Computed values

With HSE, we obtain for Ca3Al2As4 in C2/m, No. 12 a computed direct band gap of 1.61 eV.

With HSE, we obtain for perovskite-type rubidium niobate in Amm2, No. 38 a computed direct band gap of 4.66 eV.

Measurements on Al4SiO8 (2:1 mullite, Pbam) find a density of 3.125 g/cm³ (298 K, X-ray diffraction). Measurements on Al4SiO8 (mullite, Pbam) find a band gap of 7.7 eV (single crystal, electron energy loss). With HSE, we obtain for Al4SiO8 in P21/c a computed direct band gap of 7.52 eV, a mass per unit volume of 4.08 g/cm^3 and an energy above the convex hull of competing phases of 102 meV/atom.

With r2SCAN+U, we obtain for CoPtGa2O6 in Pbcn a computed direct band gap of 2.23 eV.

Calculations on YCo(BO3)2 in C2/c, No. 15 with r2SCAN+U yield a computed direct band gap of 1.14 eV.

Calculations on MgV2O3 in C2/m, No. 12 with HSE yield a computed direct band gap of 3.17 eV, a mass per unit volume of 4.96 g/cm^3 and an energy above the convex hull of competing phases of 9 meV/atom.

Calculations on Ba2Bi2O7 in Imma with HSE yield a computed direct band gap of 1.74 eV.

Calculations on Fr8Te3 in Pm-3m with HSE yield a computed direct band gap of 0.55 eV.